Calculated properties

Zr2Ni–6H-SiC(000-1) interface by r2SCAN with HSE06 band edges (remark: this method failed its lab check) → electron barrier 1.87 eV, hole barrier 1.04 eV
cubic CoAl(100) contact on B1 MgO(100) by r2SCAN+rVV10 with HSE06 band edges (remark: this method failed a lab check: a barrier's change between two metals on one substrate) → electron barrier 2.29 eV, hole barrier 4.40 eV